First-principles data

| Formula | Space group | Functional | Result |
|---|---|---|---|
| BaCa₄Mg | P4/mmm | DFT-r2SCAN | bulk resistivity times mean free path along the axis where the product is largest 61.7 ×10⁻¹⁶ Ω m²; degree of transport spin polarisation 1 % |
| YSc2Se4 | P2/m | DFT-r2SCAN | bulk resistivity times mean free path along the axis where the product is largest 31.7 ×10⁻¹⁶ Ω m² |
| Sr₃Ni₂In₃ | Cmcm | DFT-r2SCAN | bulk resistivity times mean free path along the axis where the product is largest 94.8 ×10⁻¹⁶ Ω m² |
| Zr₈CuAl₂ | P4/mmm | DFT-r2SCAN | bulk resistivity times mean free path along the axis where the product is largest 31.4 ×10⁻¹⁶ Ω m² |
| Sc₈C₃N | R3̄m | DFT-r2SCAN | bulk resistivity times mean free path along the axis where the product is largest 112 ×10⁻¹⁶ Ω m² |
| Pb₂MgFeO₆ | R3 | r2SCAN+U | bulk resistivity times mean free path along the axis where the product is largest 814 ×10⁻¹⁶ Ω m² |
| Zr6In5Ga | Immm | DFT-r2SCAN | bulk resistivity times mean free path along the axis where the product is largest 21.6 ×10⁻¹⁶ Ω m² |
| Mg3Ni | Pnma | DFT-r2SCAN | bulk resistivity times mean free path along the axis where the product is largest 17.0 ×10⁻¹⁶ Ω m² |